Computed values

sapphire (Al2O3), point defect N_O, charge 0, spin 1/2, about C2 symmetry, nucleus: Al with 5 O at 1.84 to 2.02 Å and 1 N at 2.02 Å, 2.02 Å from the atom with the most spin, mean of 2 alike / r²SCAN on HSE06 geometries (remark: the sign means little, as η is near 1) / quadrupole coupling eQVzz/h of ²⁷Al -2.99 MHz
wurtzite AlN, point defect Si_Al, charge 0, spin 1/2, about Cs symmetry, nucleus: Al with 4 N at 1.88 to 1.91 Å, 5.22 Å from the atom with the most spin, mean of 2 alike / r²SCAN on HSE06 geometries (remark: this charge is never the stable one) / quadrupole coupling eQVzz/h of ²⁷Al 2.29 MHz / net spin on the atom (in its Voronoi cell) 0.009 electrons